{"formula": "IGZO (InGaZnO₄)", "sg": "P2/m", "case": "gallium–vacancy defect pair (Ga_Zn–V_O), with its cations ordered, on the O site with 3 In + 1 Zn neighbours at a mean 2.12 Å, net spin 1 μB at charge +2 and 0 μB at charge +1, in a metastable form at charge +1", "xc": "DFT (r2SCAN)", "remark": "one charge is never the lowest (negative U); the pair isn't bound at some charges; one vibration describes it poorly; such barriers missed their lab check, and real ones can be far lower", "classical activation energy for hole capture at charge +1, from the CC diagram [eV]": 0.02}
{"formula": "gas-phase reaction Ni(dmamp)2 + H2 → NiH(dmamp) + Hdmamp", "case": "dmamp: 1-dimethylamino-2-methyl-2-propoxo", "xc": "transition-state theory on ωB97M-V//PBE0-D3(BJ)", "remark": "not checked against measurements; the saddle lies below the separated products; a ground state's spin is unsure; spin-contaminated; the products need a change of spin; oxidative addition wasn't searched", "common logarithm of the pseudo-unimolecular rate constant in s⁻¹ at 200 °C with the co-reactant at 100 Pa": -10.0, "common logarithm of the pseudo-unimolecular rate constant in s⁻¹ at 300 °C with the co-reactant at 100 Pa": -7.5, "common logarithm of the pseudo-unimolecular rate constant in s⁻¹ at 400 °C with the co-reactant at 100 Pa": -5.7}
{"formula": "amorphous HfO2 with 6.7 F per nm²", "case": "full inhibitor layer of aniline (bound by aniline → aniline*), 1.19 nm² cell, 3.3 molecules per nm²", "xc": "transition-state theory on r2SCAN+rVV10", "remark": "this method missed its lab check on layers' densities and losses; one patch of a glass that a learned potential made; the slab has a lower form", "lg(k_des/s⁻¹), molecular desorption, T = 150 °C": 6.6, "lg(k_des/s⁻¹), molecular desorption, T = 250 °C": 8.7, "lg(k_des/s⁻¹), molecular desorption, T = 350 °C": 10.1, "lg(k_des/s⁻¹), molecular desorption, T = 450 °C": 11.1}
{"formula": "interstitial H near the interface of amorphous HfO2 on amorphous InGa3Zn2O8", "case": "0.6 Å into the amorphous InGa3Zn2O8 from interface 2, bonded to 1 O at charge +1, bonded to 1 Ga + 1 Hf at charge -1", "xc": "TASK", "remark": "one site in one model; one charge is only metastable; the same calculation in HSE06 missed its lab check", "(+1/0) charge transition level above the VBM of amorphous InGa₃Zn₂O₈ [eV]": 4.74}
{"formula": "Si-site-doped SiGe (F-43m) with 8.7×10²⁰ P atoms per cm³ (3.7% of that sublattice)", "case": "ordered alloy, periodic array of neutral dopants, at the undoped r2SCAN lattice", "xc": "DFT (r2SCAN)", "remark": "not checked against measurements", "SOC correction to EF − EC in a rigid-band model of the pristine host at equal electron density [eV]": 0.000}
{"formula": "the reaction CH3C(CH2)NCHC* → CH2C(CH2)NCHC* + H* on Ni-terminated δ-Ni2Si(100) (axes b < a < c)", "xc": "optB88-vdW//rev-vdW-DF2", "remark": "not checked against measurements; the surface itself rearranges", "ΔE of reaction with adsorbates at infinite separation [eV]": 0.41}
{"formula": "decomposition of surface-bound CHC(O)CHCO to surface-bound CC(O)CHCO and hydrogen adatom on Ru(101̄1)", "xc": "optB88-vdW//rev-vdW-DF2", "remark": "the same calculation in rev-vdW-DF2 missed its lab check", "intrinsic activation energy of the surface step, from the adsorbed reactant [eV]": 0.59}
{"formula": "4H-silicon carbide", "case": "interstitial silicon, 4H polytype, charge -2, on the Si site with 4 C at 1.88 to 1.89 Å, atom: Si with 2 C at 1.83 to 1.90 Å and 4 Si at 2.03 to 2.56 Å, part of the defect", "xc": "PBEsol ΔSCF on r2SCAN geometries", "remark": "such values missed their lab check; the frozen core may make Si's shifts 10 to 20% too large", "Si 2p core-level shift with respect to the site-averaged pristine bulk value [eV]": -2.89}
{"formula": "peroxide defect (q = +2) formed by hole self-trapping in amorphous In-Ga oxide with In:Ga = 1:1", "case": "on atoms within a few Å of an O site at the top of the valence band, originally bonded to Ga at 1.85 Å, In at 2.06 Å, In at 2.16 Å, Fermi level at the conduction band minimum, against the perfect film", "xc": "hybrid DFT (HSE06)", "remark": "a learned potential made the glass; not checked against measurements, and a related check on crystals missed; one site in one model", "E_f (q = +2) [eV]": 3.32}
{"formula": "Mo (110), bare", "case": "reaction TaCl5 → TaCl4* + Cl* at a full inhibitor layer of (dimethylamino)trimethylsilane (bound by SiMe3(NMe2) → SiC5H14N* + ½ H2; 2.0 per nm²), less one molecule per cell,, 1.54 nm² cell", "xc": "r2SCAN+rVV10", "qB(reacting Mo, TS) from Bader charge analysis [e]": 0.07, "qB(reacting Ta, TS) from Bader charge analysis [e]": 1.65, "qB(reacting Cl, TS) from Bader charge analysis [e]": -0.67}
{"formula": "scandium trialuminide (Al₃Sc)", "sg": "Pm3̄m", "case": "self-supporting film (orientation (111), thickness 0.94 nm), 4 atomic layers", "xc": "RPBE on rescaled r2SCAN geometries", "remark": "this method missed its lab check on elements' work functions", "Φ [eV]": 4.18}
{"formula": "alpha-alumina", "case": "iron interstitial, charge +1, spin 3/2, about Ci symmetry, nucleus: Al with 6 O at 1.84 to 1.97 Å, 3.68 Å from the atom with the most spin, mean of 2 alike", "xc": "r2SCAN on HSE06 geometries", "spin density integrated over the atom's Voronoi cell [electrons]": 0.002}
{"formula": "m-ZrO₂(1̄11) surface hydroxylated with 4.5 bridge-bonded OH per nm²", "case": "reaction O-H* + O-Hf(C5H5)(NMe2)2* → (O)2Hf(C5H5)(NMe2)* + HNMe2 (later ligand exchange; following O-H* + HfCp(NMe2)3 → O-Hf(C5H5)(NMe2)2* + HNMe2; the grafted Hf is bonded to two O of the surface), 1.33 nm² cell", "xc": "transition-state theory on RPBE//r2SCAN+rVV10", "remark": "r2SCAN+rVV10 missed its lab check on barriers", "log10 of the rate constant in s⁻¹ at 100 °C": 6.8, "log10 of the rate constant in s⁻¹ at 200 °C": 8.0, "log10 of the rate constant in s⁻¹ at 300 °C": 8.7, "log10 of the rate constant in s⁻¹ at 400 °C": 9.2}
{"formula": "low quartz (silica)", "case": "yttrium dopant on a silicon site, charge 0, spin 1/2, about C1 symmetry, nucleus: O with 1 Si at 1.58 Å and 1 Y at 2.07 Å, 2.83 Å from the atom with the most spin", "xc": "PBEsol on HSE06 geometries", "isotropic hyperfine interaction with the oxygen-17 nucleus [MHz]": -11.3, "axial component of the ¹⁷O hyperfine tensor, (A∥ − A_iso)/2 [MHz]": -14.3, "¹⁷O CQ [MHz]": -1.95, "spin density integrated over the atom's Voronoi cell [electrons]": 0.093}
{"formula": "bare β-Si3N4(0001)", "case": "band of the antisymmetric C-H stretch of CH3 bonded to N (mixed with the symmetric C-H stretch of CH3 bonded to C; the lower in wavenumber of 2 such; 2 modes per cell) at the reacting site after the step Hf(NEtMe)4 → Hf(NEtMe)3* + NEtMe*, 1.5 nm² cell", "xc": "DFT-PBEsol", "remark": "not checked against measurements; the product may have lower forms", "IR intensity per cell with the field normal to the surface [km/mol]": 0.2}
{"formula": "lithium niobate (LiNbO₃)", "sg": "R3c", "case": "cleavage along the (011̄2) plane, LiNbO3-type structure, cut between atomic planes 0.98 Å apart, with Li outermost on one side and O on the other", "xc": "r2SCAN+rVV10 on r2SCAN geometries", "remark": "not checked against measurements; may depend on the slab's thickness", "relaxed work of separation W_sep in the 1×1 surface cell (both surfaces combined) [J/m^2]": 2.19, "unrelaxed cleavage energy (total for both faces) [J/m^2]": 3.05}